Within r2SCAN meta-GGA, Zr5TaGe4 (P4/m) (+2% biaxial strain in the (001) plane) is found to have a computed bandgap of 0.00 eV.
monoclinic arsenic pentachloride (C2/m) (1 GPa) was studied in GW (G₀W₀@r2SCAN), where its computed bandgap equals 3.05 eV.
monoclinic Cd4HgS4Te (Cm) ((001) in-plane biaxial strain of +0.8%) was studied in DFT (PBEsol) (remark: doubtful: the gap is so narrow that the bands may be crossed or inverted), where its computed bandgap equals 0.14 eV.
orthorhombic La3S7Ta (Cmcm) was studied in N12-SX, where its computed bandgap equals 2.13 eV.
Within N12-SX, monoclinic AsBi (C2/m) is found to have a computed bandgap of 0.00 eV.
trigonal Ge5S2Se4Te4 (P3m1) was studied in HSE06+D3(BJ), where its computed bandgap equals 0.00 eV.
Within optB88-vdW, SrVF6 (R-3m) (spins alternating (10-10) planes) is found to have a computed bandgap of 0.18 eV.
monoclinic Hg2P4SiSn (C2) was studied in rVV10 (remark: doubtful: the gap is so narrow that the bands may be crossed or inverted), where its computed bandgap equals 0.05 eV.
Within GW (G₀W₀@r2SCAN), C28H12F4N4O2S2 (P-1) (at 4 GPa) is found to have a computed bandgap of 1.18 eV.
Within DFT-LDA, NaScS2 (R-3m) (+3% uniaxial strain along [11-20]) is found to have a computed bandgap of 1.47 eV.
Within HSE06 hybrid DFT, orthorhombic Al4AsN2Sb (Pmm2) ((100) in-plane biaxial strain of +1%) is found to have a computed bandgap of 0.00 eV.
trigonal As4HgMg4Zn (P3m1) (under uniaxial strain of -4.5% in the [0001] direction, other dimensions fixed) was studied in DFT-LDA (remark: doubtful: the gap is so narrow that the bands may be crossed or inverted), where its computed bandgap equals 0.07 eV.
C11H7AuIN (P-1) (at 2 GPa) was studied in HSE03, where its computed bandgap equals 2.96 eV.
Within r2SCAN+rVV10+SOC, rhombohedral S6Sn2Zr (R-3) is found to have a computed bandgap of 0.82 eV.
Cs2RbKCd4P4 (C2/m) was studied in TPSS, where its computed bandgap equals 0.37 eV.
Within vdW-DF2, hexagonal Al2FeTa6 (P-62m) (with the lattice vectors of Zr6FeAl2) is found to have a computed bandgap of 0.00 eV.
orthorhombic cadmium telluride (Pnma) (with the lattice vectors of HgTe) was studied in HSE06+D3(BJ), where its computed bandgap equals 1.69 eV. As measured, unstrained CdTe (zincblende, F-43m) has a band gap of 1.43 eV (298 K).
tetragonal AgCd2Ce (P42/mmc) was studied in r2SCAN meta-GGA, where its computed bandgap equals 0.00 eV.
Within DFT (PBEsol), monoclinic As2GeMg2P2Si (C2) (C2 chemical order, 50% hetero-pairs) is found to have a computed bandgap of 1.18 eV.
Within DFT (PBEsol), monoclinic AuBr2ClCs2Rb2 (P2/m) is found to have a computed bandgap of 3.34 eV.
tetragonal Ag4Au4Pb (I4/mmm) was studied in HSE06 hybrid DFT, where its computed bandgap equals 0.00 eV.
AlIn2Se3 (P1) (+1.2% uniaxial strain along [010]) was studied in DFT-LDA, where its computed bandgap equals 0.69 eV.
trigonal Cl6CrRbV (P-31c) (+1.5% biaxial (0001) strain at constant perpendicular cell length) was studied in r2SCANh, where its computed bandgap equals 1.59 eV.
Within HSEsol, cubic Ir5Ti (F-43m) is found to have a computed bandgap of 0.00 eV.